First-principles data

- Sr3Sc3Sb4 (C2/m): r²SCAN (remark: the magnetic order is undecided) magnetization M 0.00 μ_B/atom